Computed values

[PET-OMat-S (machine-learned potential)] FeTiCa₂O₆ [P4/mmm]: lowest Γ-point phonon frequency excluding acoustic modes (imaginary reported as negative) = -179.3 cm⁻¹
[PET-OMAD-S+D3(BJ) (machine-learned potential)] SnSi4C5 [R3m]: lowest Γ-point phonon frequency excluding acoustic modes (imaginary reported as negative) = 96.47 cm⁻¹
[PET-OMAD-S (machine-learned potential)] CdSnSbBi [R3m]: lowest Γ-point phonon frequency excluding acoustic modes (imaginary reported as negative) = 21.96 cm⁻¹
[PBE+D3(BJ)] Bi₂O₂Se [I4/mmm], under uniaxial strain of -4.5% in the [001] direction: lowest Γ-point phonon frequency excluding acoustic modes (imaginary reported as negative) = 46.42 cm⁻¹
[PBEsol] wurtzite GaN [P63mc], +2% biaxial strain in the (0001) plane: lowest Γ-point phonon frequency excluding acoustic modes (imaginary reported as negative) = 140.1 cm⁻¹
[PBEsol] Sc₂BN₃ [P3̄m1]: lowest Γ-point phonon frequency excluding acoustic modes (imaginary reported as negative) = -505.7 cm⁻¹
[PET-OMat-S (machine-learned potential)] AlAg3 [Pm-3m]: lowest Γ-point phonon frequency excluding acoustic modes (imaginary reported as negative) = 86.98 cm⁻¹
[PBEsol] 4H-Ge [P6₃/mmc], -3% (0001) biaxial strain: lowest Γ-point phonon frequency excluding acoustic modes (imaginary reported as negative) = 46.12 cm⁻¹
[PBE] TlBiS2 [R-3m], +0.75% biaxial strain in the (0001) plane: lowest Γ-point phonon frequency excluding acoustic modes (imaginary reported as negative) = 38.11 cm⁻¹
[PBE] Li3Ge [Fm-3m]: lowest Γ-point phonon frequency excluding acoustic modes (imaginary reported as negative) = 216.1 cm⁻¹
[r²SCAN] AlCo₂Nb [P4/mmm]: lowest Γ-point phonon frequency excluding acoustic modes (imaginary reported as negative) = 169.1 cm⁻¹
[PET-OMat-S (machine-learned potential)] Si7C3Ge4 [R3m]: lowest Γ-point phonon frequency excluding acoustic modes (imaginary reported as negative) = 49.77 cm⁻¹
[MACE-MPA-0 (machine-learned potential)] In2SeS, sheet, +4% uniaxial strain in its plane, at right angles to a shortest lattice vector, other dimensions held: lowest Γ-point phonon frequency excluding acoustic modes (imaginary reported as negative) = 40.65 cm⁻¹
[MEAM (force field)] Al₃Co [P6̄m2]: lowest Γ-point phonon frequency excluding acoustic modes (imaginary reported as negative) = 105.1 cm⁻¹
[PET-OMat-S (machine-learned potential)] La2Mn3AuSi4 [P-4m2]: lowest Γ-point phonon frequency excluding acoustic modes (imaginary reported as negative) = 81.43 cm⁻¹
[PBEsol] CaSrSn2O6 [P4/mmm]: lowest Γ-point phonon frequency excluding acoustic modes (imaginary reported as negative) = -206.4 cm⁻¹
[GFN1-xTB (tight binding)] CdPb₅Se₆ [C2/m]: lowest Γ-point phonon frequency excluding acoustic modes (imaginary reported as negative) = 30.24 cm⁻¹
[EAM (force field)] AlTi [P6̄m2], -2% (0001) biaxial strain: lowest Γ-point phonon frequency excluding acoustic modes (imaginary reported as negative) = 100.3 cm⁻¹
[SevenNet-l3i5 (machine-learned potential)] PbHfSi₂O₈ [Pmmm]: lowest Γ-point phonon frequency excluding acoustic modes (imaginary reported as negative) = -320.6 cm⁻¹
[PBEsol] Al₂GaYN₄ [P4̄2m], at the lattice parameters of ScGaAl₂N₄: lowest Γ-point phonon frequency excluding acoustic modes (imaginary reported as negative) = 166.6 cm⁻¹, direction-averaged optical dielectric constant = 5.936
[r²SCAN] IrMoSi [F4̄3m], at the lattice parameters of MoCoSi: lowest Γ-point phonon frequency excluding acoustic modes (imaginary reported as negative) = 332.1 cm⁻¹
[PBEsol] CuAlTi2O6 [R3], +2.4% biaxial strain in the (0001) plane: lowest Γ-point phonon frequency excluding acoustic modes (imaginary reported as negative) = 74.38 cm⁻¹
[LDA] InCuS₂ [P3m1]: lowest Γ-point phonon frequency excluding acoustic modes (imaginary reported as negative) = 37.53 cm⁻¹
[CHGNet 0.3.0 (machine-learned potential)] MoVN₂ [P3̄m1]: lowest Γ-point phonon frequency excluding acoustic modes (imaginary reported as negative) = 69.37 cm⁻¹